Simulation summary

| Compound | Symmetry | Case | Method | Result |
|---|---|---|---|---|
| GaAlP2 | Cm | -1.2% uniaxial strain along [010] | mBJ | hole mass (harmonic mean over directions) 0.431 m_e |
| HfSi5N8 | I-4 | - | PBEsol | energy of formation -1.1 eV/atom |